In5GaAs3PSb2 in #1 by PET-MAD-S 1.6 (machine-learned potential) -> volume 28.9 Å³/atom